First-principles data

Within r²SCAN-D4/SMD//B3LYP-D4, the bond-cleaving attack of F⁻ in water on the Ti–N bond of TiF3-NH2 (a model cluster for an oxidized Ti nitride surface) (3 further explicit waters, etchant at 1 mol/L, a path on which the metal first binds the new group) (remark: this method missed its lab check; the change with temperature is unreliable; the metal has fewer neighbors than in many solids, so may react far more easily than its film; the metal may hold too few waters; ωB97M-V's barriers on metals are below measured ones) is found to have a common logarithm of the transition-state theory (TST) rate per bond per second in 1 molar etchant at 80 °C of 7.2. acid hydrolysis of the Ge–O bond in the GeO2 cluster model GeCl2(OH)-OGeH3 by aqueous H3O⁺ (3 further explicit waters, etchant at 1 mol/L, associative path) was studied in r²SCAN-D4/SMD//B3LYP-D4 (remark: this method missed its lab check; the change with temperature is unreliable), where its common logarithm of the transition-state theory (TST) rate per bond per second in 1 molar etchant at 80 °C equals 2.9 and its common logarithm of the transition-state theory (TST) rate per bond per second in 1 molar etchant at 160 °C equals 2.8. Within r²SCAN-D4/SMD//B3LYP-D4, Si-N bond breaking by HF(aq) in SiCN modeled as a Si(CH3)(OH)2-NHSiH3 cluster (3 further explicit waters, etchant at 1 mol/L, associative path) (remark: this method missed its lab check; the change with temperature is unreliable; ωB97M-V's Si-N barriers are far below those from measured etch rates) is found to have a common logarithm of the transition-state theory (TST) rate per bond per second in 1 molar etchant at 80 °C of 4.7. the aqueous cleavage of the In-N bond of InCl2(H2O)-NH2 (a cluster model of InN) by HBr (3 further explicit waters, etchant at 1 mol/L, its parts already together, a path on which the metal first binds the new group) was studied in ωB97M-V/C-PCM//B3LYP-D4 (remark: this method missed its lab check; the change with temperature is unreliable; the metal has fewer neighbors than in many solids, so may react far more easily than its film; the metal may hold too few waters; ωB97M-V's barriers on metals are below measured ones), where its log10(k_Eyring/s⁻¹) per bond at 80 °C with 1 mol/L pre-associated etchant equals 4.9. Within r²SCAN-D4/SMD//B3LYP-D4, the reaction Al(OH)2(H2O)-OAl(OH)2(H2O) + CH3COOH (aq, Al-O cleavage, Al2O3 cluster model) (3 further explicit waters, etchant at 1 mol/L, a path on which the metal first binds the new group) (remark: this method missed its lab check; the change with temperature is unreliable; the metal has fewer neighbors than in many solids, so may react far more easily than its film; the metal may hold too few waters; ωB97M-V's barriers on metals are below measured ones; forms with a further bridge, which can be much lower, were left out) is found to have a common logarithm of the transition-state theory (TST) rate per bond per second in 1 molar etchant at 80 °C of 5.1. HF2⁻-induced splitting of the Ge–N bond in the oxidized germanium nitride surface model Ge(OH)3-NHGe(OH)3 under aqueous conditions (3 further explicit waters, etchant at 1 mol/L, associative path) was studied in r²SCAN-D4/SMD//B3LYP-D4 (remark: this method missed its lab check; the change with temperature is unreliable), where its common logarithm of the transition-state theory (TST) rate per bond per second in 1 molar etchant at 80 °C equals 8.7. Within LC-ωPBE-D3(BJ)/SMD//B3LYP-D4, the aqueous-phase Si–O bond-breaking reaction between HF and Si(OH)3-OH (2 further explicit waters, etchant at 1 mol/L, associative path) (remark: this method missed its lab check; the change with temperature is unreliable) is found to have a common logarithm of the transition-state theory (TST) rate per bond per second in 1 molar etchant at 80 °C of 0.9. the attack of F⁻(aq) that cleaves the Hf–O linkage in Hf(OH)3–OSi(OH)3 (a molecular model of hafnium silicate) (3 further explicit waters, etchant at 1 mol/L, a path on which the metal first binds the new group) was studied in PBE0-D3(BJ)/SMD//B3LYP-D4 (remark: this method missed its lab check; the change with temperature is unreliable; the metal has fewer neighbors than in many solids, so may react far more easily than its film; the metal may hold too few waters; ωB97M-V's barriers on metals are below measured ones; forms with a further bridge, which can be much lower, were left out), where its common logarithm of the transition-state theory (TST) rate per bond per second in 1 molar etchant at 80 °C equals 6.2. the aqueous cleavage of the Hf-O bond of Hf(OH)3-OHf(OH)3 (a cluster model of HfO2) by HO2⁻ (keeping its O-O bond) (3 further explicit waters, etchant at 1 mol/L, a path on which the metal first binds the new group) was studied in ωB97M-V/C-PCM//B3LYP-D4 (remark: this method missed its lab check; the change with temperature is unreliable; the metal has fewer neighbors than in many solids, so may react far more easily than its film; the metal may hold too few waters; ωB97M-V's barriers on metals are below measured ones; forms with a further bridge, which can be much lower, were left out), where its common logarithm of the transition-state theory (TST) rate per bond per second in 1 molar etchant at 80 °C equals 2.8. Within PBE0-D3(BJ)/SMD//B3LYP-D4, the aqueous cleavage of the Si-Si bond of Si(SiH3)(OH)2-SiH3 (a cluster model of silicon) by OH⁻ with N(CH3)4⁺ (3 further explicit waters, etchant at 1 mol/L, its parts already together, associative path) (remark: this method missed its lab check; the change with temperature is unreliable) is found to have a log10(k_Eyring/s⁻¹) per bond at 80 °C with 1 mol/L pre-associated etchant of 3.7. the water-induced splitting of the Si–N linkage of Si(NH2)3-NHSi(NH2)3 (a molecular model of silicon nitride) in aqueous media (3 further explicit waters, in pure water, associative path) was studied in r²SCAN-D4/SMD//B3LYP-D4 (remark: this method missed its lab check; the change with temperature is unreliable; ωB97M-V's Si-N barriers are far below those from measured etch rates), where its log10 of the per-bond transition state theory rate in s⁻¹ at 80 °C in pure H2O equals 2.5 and its log10 of the per-bond transition state theory rate in s⁻¹ at 160 °C in pure H2O equals 2.7. the aqueous cleavage of the Si-H bond of Si(SiH3)3-H (a cluster model of silicon) by water (helped by F⁻) (3 further explicit waters, etchant at 1 mol/L, associative path) was studied in DLPNO-CCSD(T)/CBS//B3LYP-D4 plus ωB97M-V/SMD solvation (remark: this method missed its lab check; the change with temperature is unreliable), where its common logarithm of the transition-state theory (TST) rate per bond per second in 1 molar etchant at 80 °C equals -9.2. the aqueous cleavage of the In-O bond of In(OH)2(H2O)-OIn(OH)2(H2O) (a cluster model of In2O3) by two HF (3 further explicit waters, etchant at 1 mol/L, its parts already together, a path on which the metal first binds the new group) was studied in ωB97M-V/C-PCM//B3LYP-D4 (remark: this method missed its lab check; the change with temperature is unreliable; the metal has fewer neighbors than in many solids, so may react far more easily than its film; the metal may hold too few waters; ωB97M-V's barriers on metals are below measured ones; forms with a further bridge, which can be much lower, were left out), where its log10(k_Eyring/s⁻¹) per bond at 80 °C with 1 mol/L pre-associated etchant equals 6.1. the Si-Si cleavage step of a-Si etching by aqueous HF2⁻ (modeled at SiH2-SiH2 in the ring cluster SiH2(SiH2)3) (3 further explicit waters, etchant at 1 mol/L, associative path) was studied in PBE0-D3(BJ)/SMD//B3LYP-D4 (remark: this method missed its lab check; the change with temperature is unreliable), where its common logarithm of the transition-state theory (TST) rate per bond per second in 1 molar etchant at 80 °C equals 2.5. the cleavage of the Si–N bond of the silicon nitride cluster model Si(NH2)3-NHSiH3 by HF in aqueous solution (3 further explicit waters, etchant at 1 mol/L, associative path) was studied in ωB97M-V/C-PCM//B3LYP-D4 (remark: this method missed its lab check; the change with temperature is unreliable; probably overstates the barrier, as another protonated group would leave first; ωB97M-V's Si-N barriers are far below those from measured etch rates), where its common logarithm of the transition-state theory (TST) rate per bond per second in 1 molar etchant at 80 °C equals 3.2. the aqueous cleavage of the Si-H bond of Si(GeH3)(SiH3)2-H (a cluster model of SiGe) by HF2⁻ (3 further explicit waters, etchant at 1 mol/L, direct path with no adduct) was studied in r²SCAN-D4/SMD//B3LYP-D4 (remark: this method missed its lab check; the change with temperature is unreliable), where its common logarithm of the transition-state theory (TST) rate per bond per second in 1 molar etchant at 80 °C equals -0.6. Within ωB97M-V/C-PCM//B3LYP-D4, the cleavage of the Si–N bond of the silicon nitride cluster model Si(NHSiH3)F2-NHSiH3 by HF in aqueous solution (3 further explicit waters, etchant at 1 mol/L, associative path) (remark: this method missed its lab check; the change with temperature is unreliable; ωB97M-V's Si-N barriers are far below those from measured etch rates) is found to have a common logarithm of the transition-state theory (TST) rate per bond per second in 1 molar etchant at 80 °C of 4.2. In-O bond breaking by H2O2(aq), without O-O scission, in In2O3 modeled as an In(OH)F(H2O)-OIn(OH)2(H2O) cluster (3 further explicit waters, etchant at 1 mol/L, a path on which the metal first binds the new group) was studied in PBE0-D3(BJ)/SMD//B3LYP-D4 (remark: this method missed its lab check; the change with temperature is unreliable; the metal has fewer neighbors than in many solids, so may react far more easily than its film; the metal may hold too few waters; ωB97M-V's barriers on metals are below measured ones; forms with a further bridge, which can be much lower, were left out), where its common logarithm of the transition-state theory (TST) rate per bond per second in 1 molar etchant at 80 °C equals 6.2. Within r²SCAN-D4/SMD//B3LYP-D4, the aqueous cleavage of the Al-N bond of [Al(OH)3-NH2]⁻ (a cluster model of AlN in an alkali) by HF2⁻ (3 further explicit waters, etchant at 1 mol/L, a path on which the metal first binds the new group) (remark: this method missed its lab check; the change with temperature is unreliable; continuum solvation is poor at so high a charge; the metal has fewer neighbors than in many solids, so may react far more easily than its film; the metal may hold too few waters; ωB97M-V's barriers on metals are below measured ones) is found to have a common logarithm of the transition-state theory (TST) rate per bond per second in 1 molar etchant at 80 °C of 10.8. Within DLPNO-CCSD(T)/CBS//B3LYP-D4 plus ωB97M-V/SMD solvation, the aqueous cleavage of the Si-O bond of Si(OH)3-OSiH3 (a cluster model of SiO2) by OH⁻ (3 further explicit waters, etchant at 1 mol/L, associative path) (remark: this method missed its lab check; the change with temperature is unreliable) is found to have a common logarithm of the transition-state theory (TST) rate per bond per second in 1 molar etchant at 80 °C of 4.1. the aqueous cleavage of the Si-O bond of SiF-O at a corner of the cage Si4O6, whose other corners bear H (a cluster model of SiO2) by HF2⁻ (3 further explicit waters, etchant at 1 mol/L, associative path) was studied in r²SCAN-D4/SMD//B3LYP-D4 (remark: this method missed its lab check; the change with temperature is unreliable), where its common logarithm of the transition-state theory (TST) rate per bond per second in 1 molar etchant at 80 °C equals 6.9. the aqueous cleavage of the Si-O bond of Si(OSi(OH)3)2F-OSi(OH)3 (a cluster model of SiO2) by HF2⁻ (3 further explicit waters, etchant at 1 mol/L, associative path) was studied in LC-ωPBE-D3(BJ)/SMD//B3LYP-D4 (remark: this method missed its lab check; the change with temperature is unreliable), where its common logarithm of the transition-state theory (TST) rate per bond per second in 1 molar etchant at 80 °C equals 4.5. the aqueous oxidation of the Ge-Si bond of GeH2(SiH3)-SiH3 (a cluster model of SiGe) by HO2⁻ (1 further explicit water, etchant at 1 mol/L, multistep oxidation) was studied in PBE0-D3(BJ)/SMD//B3LYP-D4 (remark: this method missed its lab check; the change with temperature is unreliable; with so few waters the separated reactants lie too high, so the etchant seems too reactive; ωB97M-V's barriers for Ge and SiGe are far above those from measured etch rates), where its common logarithm of the transition-state theory (TST) rate per bond per second in 1 molar etchant at 80 °C equals 7.1. Within DLPNO-CCSD(T)/CBS//B3LYP-D4 plus ωB97M-V/SMD solvation, the aqueous cleavage of the Si-H bond of Si(SiH3)(PH2)(OH)-H (a cluster model of silicon with phosphorus) by F⁻ (3 further explicit waters, etchant at 1 mol/L, associative path) (remark: this method missed its lab check; the change with temperature is unreliable; rough, as its top isn't a saddle) is found to have a common logarithm of the transition-state theory (TST) rate per bond per second in 1 molar etchant at 80 °C of -2.7. Within PBE0-D3(BJ)/SMD//B3LYP-D4, Ge–O scission by OH⁻(aq) in the Ge(OH)2F-OSiH3 cluster representing the oxide of SiGe (3 further explicit waters, etchant at 1 mol/L, associative path) (remark: this method missed its lab check; the change with temperature is unreliable) is found to have a common logarithm of the transition-state theory (TST) rate per bond per second in 1 molar etchant at 80 °C of 6.3. the aqueous cleavage of the Si-Si bond of Si(OSiH3)2(SiH3)-SiH3 (a cluster model of silicon under its native oxide) by HF (3 further explicit waters, etchant at 1 mol/L, associative path) was studied in r²SCAN-D4/SMD//B3LYP-D4 (remark: this method missed its lab check; the change with temperature is unreliable), where its common logarithm of the transition-state theory (TST) rate per bond per second in 1 molar etchant at 80 °C equals -0.4. aqueous-phase Si–H scission of SiH3-H by HF (3 further explicit waters, etchant at 1 mol/L, associative path) was studied in LC-ωPBE-D3(BJ)/SMD//B3LYP-D4 (remark: this method missed its lab check; the change with temperature is unreliable), where its common logarithm of the transition-state theory (TST) rate per bond per second in 1 molar etchant at 80 °C equals -0.6. Within r²SCAN-D4/SMD//B3LYP-D4, In-Sb bond breaking by H3PO4(aq) in InSb modeled as an In(OH)2(H2O)-SbH2 cluster (3 further explicit waters, etchant at 1 mol/L, a path on which the metal first binds the new group) (remark: this method missed its lab check; the change with temperature is unreliable; the metal has fewer neighbors than in many solids, so may react far more easily than its film; the metal may hold too few waters; ωB97M-V's barriers on metals are below measured ones) is found to have a common logarithm of the transition-state theory (TST) rate per bond per second in 1 molar etchant at 80 °C of -4.1 and a common logarithm of the transition-state theory (TST) rate per bond per second in 1 molar etchant at 160 °C of -0.9. Within DLPNO-CCSD(T)/CBS//B3LYP-D4 plus ωB97M-V/SMD solvation, the aqueous cleavage of the Si-Si bond of Si(SiH3)F2-SiH3 (a cluster model of silicon) by water (helped by NH3) (3 further explicit waters, etchant at 1 mol/L, associative path) (remark: this method missed its lab check; the change with temperature is unreliable) is found to have a common logarithm of the transition-state theory (TST) rate per bond per second in 1 molar etchant at 80 °C of 4.1. Si-O cleavage in SiF3-OPO(OH)2 (cluster model of PSG, etchant: HF2⁻, solvent: water) (3 further explicit waters, etchant at 1 mol/L, associative path) was studied in LC-ωPBE-D3(BJ)/SMD//B3LYP-D4 (remark: this method missed its lab check; the change with temperature is unreliable), where its common logarithm of the transition-state theory (TST) rate per bond per second in 1 molar etchant at 80 °C equals 7.6. the aqueous cleavage of the B-N bond of B(OH)2-NHBH2 (a cluster model of boron nitride) by water (helped by H3PO4) (3 further explicit waters, etchant at 1 mol/L, associative path) was studied in r²SCAN-D4/SMD//B3LYP-D4 (remark: this method missed its lab check; the change with temperature is unreliable), where its common logarithm of the transition-state theory (TST) rate per bond per second in 1 molar etchant at 80 °C equals 1.5 and its common logarithm of the transition-state theory (TST) rate per bond per second in 1 molar etchant at 160 °C equals 1.9. F⁻-induced Si–C bond scission in Si(OH)3–CH3 (low-k SiCOH cluster model) in aqueous solution (3 further explicit waters, etchant at 1 mol/L, associative path) was studied in PBE0-D3(BJ)/SMD//B3LYP-D4 (remark: this method missed its lab check; the change with temperature is unreliable), where its common logarithm of the transition-state theory (TST) rate per bond per second in 1 molar etchant at 80 °C equals -11.8.